First-principles data

DFT-PBEsol gives a Pd3In2Sb(100) slab [Cmcm, #63] (12.2 Å thick film) a theoretical band gap of 0.0 eV.
DFT-HSE06 gives AgCu9 [P4/mmm, #123] a theoretical band gap of 0.0 eV.
DFT-PBEsol predicts that Ti3VN4 [Cmmm, #65] has a theoretical band gap of 0.0 eV.
HISS+SOC gives TaNb2C3 [P4/nmm] a theoretical band gap of 0.0 eV.
HISS+SOC predicts that a Cd2HgO3(11-20) slab [R-3m, #166] (3.4 Å thick film) has a theoretical band gap of 3.3 eV.
WC predicts that the (11-20) surface of La3P2 [R-3m] (4.1 Å film) has a theoretical band gap of 0.0 eV.
rev-vdW-DF2 predicts that a NbW3Mo6(010) slab [P2_1/m, #11] (8.9 Å thick film) has a theoretical band gap of 0.0 eV.
DFT-HSE06 predicts that ScTiNi4Al2 [Amm2, #38] has a theoretical band gap of 0.0 eV.
DFT-HSE06 gives a CsAuSe2S(001) slab [C2/c, #15] (3.5 Å thick film) a theoretical band gap of 3.0 eV.
DFT-r2SCAN predicts that Ti6PtGe2 [P-62m, #189] has a theoretical band gap of 0.0 eV.
DFT-HSE06 predicts that Ag2GaS3 [Cc, #9] has a theoretical band gap of 0.0 eV.
PBEsol+DMFT predicts that a CoPt2Ni(110) slab [P4/mmm, #123] (3.8 Å thick film) has a theoretical band gap of 0.0 eV.
DFT-HSE06 predicts that the (0001) surface of MnIr2Al4 [R-3m] (13.4 Å film) has a theoretical band gap of 0.0 eV.
rev-vdW-DF2 gives the (100) surface of La8Al2Ge [C2/m] (8.8 Å film) a theoretical band gap of 0.0 eV.
HISS predicts that the (11-20) surface of Mg2Cd3S4Te [R3m] (4.2 Å film) has a theoretical band gap of 3.7 eV.
HISS predicts that SrCaAuAg [F-43m, #216] has a theoretical band gap of 0.0 eV.